First-principles data

* SrVSi₂O₆ (C2/c): r²SCAN+U mean spins with what they induce (V) 3 μB
* CuAu₂F₈ (P1̄): r²SCAN+rVV10 magnetisation 0.080 T
* ZnHfTeO₆ (P3̄1c): r²SCAN shifted to the HSE06 gap onset of direct absorption at 1 per μm 4.29 eV, calculated onset above band gap 0.18 eV, onset of direct absorption at 10 per μm 5.25 eV, direct absorption at 589 nm 0.00 per μm, efficiency of an ideal solar cell 0.5 μm thick by direct absorption 0.0 %
* Mg4Zn2Ga5 (P2/m): r²SCAN plasma frequency 7.69 eV, rms Fermi velocity 11.3 ×10⁵ m/s, resistivity times mean free path 9.90 ×10⁻¹⁶ Ω m², lowest plasma frequency 6.88 eV, highest plasma frequency 8.62 eV, resistivity times mean free path along best axis 8.24 ×10⁻¹⁶ Ω m²
* MnRh₂Zn (Fm3̄m): r²SCAN reflectance (450 nm) 53 %, reflectance (550 nm) 54 %, reflectance (633 nm) 56 %, reflectance (650 nm) 56 %
* KTlO2 (R-3m): r²SCAN + SOC valence spin splitting 0.00 meV, valence spin splitting coefficient α 0.00 eV Å, conduction spin splitting 0.00 meV, conduction spin splitting coefficient α 0.00 eV Å
* C₁₄H₁₀CuN₆O₄ (Cc): r²SCAN+rVV10 site moments (Cu) 0.69 μB
* Sc₂PdSi₃ (Fmmm): r²SCAN permittivity at 633 nm (ε1) 6.8, permittivity at 633 nm (ε2) 22